crystal & space group & functional & result \\
\hline
Zr5Pb3Sb & P63/mcm, No. 193 & PBEsol, quasi-harmonic to first order & mean linear thermal expansion at 300 K by PBEsol 10.0 10⁻⁶/K; mean linear thermal expansion from 300 to 1000 K by PBEsol 10.4 10⁻⁶/K; mean Grüneisen parameter at 300 K by PBEsol 1.79; thermal pressure coefficient at 300 K by PBEsol 3.22 MPa/K \\
copper(I) chromite (CuCrO2) & Pnma, No. 62 & r2SCAN+U, averaged at 300 K & mean hole mass 1.85 mₑ \\
TlRa2TaO6 & Fm-3m, No. 225 & r²SCAN & electronic permittivity by r2SCAN 5.02 \\
BaGaN & P4/nmm, No. 129 & r2SCAN+rVV10, from the optical spectrum & plasma energy of the free electrons 2.39 eV \\